Simulation summary

compound	case	functional	remark	result
near-interfacial arsenic vacancy in the HfO2/GaAs(110) system	GaAs side of interface 1 (upper (110) face, against HfO2), 3.1 Å deep, coordinated by 4 Ga	TASK	one site in one model; the defect moves or rebonds away from this site; not converged with the cell's size; the same calculation in HSE06 missed its lab check	effective correlation energy U (negative for negative-U behavior), charge state -2 -1.00 eV
missing O atom near the interface of noncrystalline SiO2 with the β-Ga2O3(-201) surface	β-Ga2O3 side of interface 2, 3.0 Å deep, site bound to 4 Ga atoms	r2SCAN	one site in one model; includes a wider rearrangement of the stack; not converged with the cell's size; the same calculation in HSE06 missed its lab check	effective correlation energy U (negative for negative-U behavior), charge state +1 -1.28 eV